DFT results

NbNiSn (F-43m, no. 216); r2SCAN+rVV10; density of states within about 0.2 eV of the Fermi energy: 1.129 states/eV per atom; average Fermi velocity: 2.434 10⁵ m/s
Y4PdCu2Zn, (11-20) film, about 7 Å thick ({110} on the underlying cubic axes), with Li for the outermost Cu; HSE06 (remark: doubtful); vacuum work function: 3.53 eV
OZr₂ (P-3m1, no. 164), (11-20) facet, 4.9 Å thick film; HSE06; vacuum work function: 3.08 eV
S₃Y₂ (Pnma, no. 62); r²SCAN; ΔEf: -2.43 eV per atom; vs lab value: S3Y2 (P21/m): formation enthalpy = -1180 kJ/mol (298 K)
CoFePd₂ (I4/mmm, no. 139), (100) facet, 3.7 Å thick film; LDA; density of states within about 0.2 eV of the Fermi energy: 1.045 states/eV per atom; electron spin polarization in an energy window around EF: -72.61 %; highest spin magnetic moment among all atomic sites: 3.124 μ_B
Cd₃Se₄Zn (Amm2, no. 38); B1WC; strong-absorption edge at α = 10 × 10⁴ cm⁻¹: 3.214 eV; n at 193 nm: 2.195; imaginary part of the refractive index at 193 nm: 1.408
Ga₂InY₅ (Fmmm, no. 69); MS-B86bl; density of states within about 0.4 eV of the Fermi energy: 0.943 states/eV per atom
Al₄Ni₃Ru₂Ti (P4mm, no. 99), (110) facet, 4.2 Å thick film; SevenNet-l3i5 (machine-learned potential); surface energy γ: 1.74 J/m2
Ga₂Mn₂Se₅, Ga-site Si in a sheet, 25% Si doping; HSEsol (remark: not the ground state); net spin magnetisation per cell: 19.65 μ_B; highest spin magnetic moment among all atomic sites: 4.604 μ_B
Cl₆Cs₂Se (Fm-3m, no. 225), (110) facet, 14.5 Å thick film; PBEsol; surface energy γ: 0.10 J/m2
Pb3S2Se (P21/m), (010) surface, 9.0 Å film; r²SCAN (remark: doubtful: the cells may differ in a second way, such as a distortion that only some of them made, so their differences needn't come from the stated change); mean nearest-neighbour distance: 2.828 Å; shortest interatomic contact: 2.727 Å
GaBAs2 (P3m1), (11-20) surface, 14.6 Å film; mTASK; EA: 3.69 eV
rock salt PbPo, (001) facet, 6.6 Å thick film; PET-MAD-S 1.6 (machine-learned potential); surface energy γ: 0.14 J/m2
In₃NiPd (P-3m1, no. 164), (11-20) facet, 4.4 Å thick film; HSE06; calculated bandgap energy: 0.00 eV
MgSc₂Se (R-3m, no. 166), (11-20) facet, 9.0 Å thick film; HSE06; vacuum work function: 3.17 eV
γ′-Co₃Ti, Ti-site Zr, 1-in-8 replacement; r²SCAN (remark: doubtful); cell length a: 3.607 Å; average bond length at the dopant site (12 nearest neighbors): 2.617 Å; relative change in volume per atom: 1.547 %
Mn₄RhTa (F-43m, no. 216), Rh-site Ru, 1-in-4 replacement; AM05 (remark: doubtful: the average over energy may be far from the value at the Fermi level itself, and can even change the other way); density of states within about 0.4 eV of the Fermi energy: 1.291 states/eV per atom
CoIr₃Si₂ (Pmc2₁, no. 26), (110) facet, 10.4 Å thick film; PBEsol; vacuum work function: 5.05 eV
W3Se2S3Te (Cm); GFN1-xTB (tight binding) (remark: doubtful: it relaxed to a cell whose proportions differ from the given one's by over 8%); hole effective mass (harmonic mean over directions): 0.896 m_e; ΔE_mix vs. Cm W₃Se₅Te and Cm W₃S₅Te: -16.83 meV atom⁻¹
Ag₂Au₅Cu (I4/mmm, no. 139), (100) facet, 10.0 Å thick film; r²SCAN; vacuum work function: 4.74 eV
LaAuGe (P-6m2), Zn substituting for Ge, 1 in 12; r²SCAN; substitution energy E_sub: 0.75 eV
N₄TiV₂Zr (R3m, no. 160), vanadium-site Ni (site 1 of 4), 8.33% Ni doping; PBEsol; cell length a: 3.009 Å; c: 58.26 Å; relative change in volume per atom: 0.601 %
Al₃FeSi₂ (I4cm, no. 108); HSE06; density of states within about 0.4 eV of the Fermi energy: 0.177 states/eV per atom
S₈V₅ (C2/m, no. 12), vanadium-site Mn (site 3 of 3), 1-in-10 replacement; PBEsol; electron spin polarization in an energy window around EF: 17.15 %; net spin magnetisation per cell: 5.089 μ_B; highest spin magnetic moment among all atomic sites: 1.586 μ_B